First-principles data

[HSE06 with spin–orbit coupling] K2NaInAs2 [Ibam], electrons: S at carrier concentration 1e+18 cm⁻³ and T = 900 K = -407 μV/K, S at carrier concentration 1e+19 cm⁻³ and T = 900 K = -221 μV/K, S at carrier concentration 1e+20 cm⁻³ and T = 900 K = -111 μV/K
[HSE06 with spin–orbit coupling] ordered MgSe0.5S0.5 [P-4m2, no. 115], electrons: S at carrier concentration 1e+18 cm⁻³ and T = 900 K = -468 μV/K, S at carrier concentration 1e+19 cm⁻³ and T = 900 K = -274 μV/K, S at carrier concentration 1e+20 cm⁻³ and T = 900 K = -117 μV/K
[HSE06 with spin–orbit coupling] ordered Mg0.5Hg0.5Se [Cm, no. 8], holes: S at carrier concentration 1e+18 cm⁻³ and T = 900 K = 686 μV/K, S at carrier concentration 1e+19 cm⁻³ and T = 900 K = 489 μV/K, S at carrier concentration 1e+20 cm⁻³ and T = 900 K = 297 μV/K, S at carrier concentration 1e+21 cm⁻³ and T = 900 K = 133 μV/K
[r2SCAN with spin–orbit coupling] TlBF4 [Pnma], holes: S at carrier concentration 1e+18 cm⁻³ and T = 900 K = 854 μV/K, S at carrier concentration 1e+19 cm⁻³ and T = 900 K = 655 μV/K, S at carrier concentration 1e+20 cm⁻³ and T = 900 K = 457 μV/K, S at carrier concentration 1e+21 cm⁻³ and T = 900 K = 262 μV/K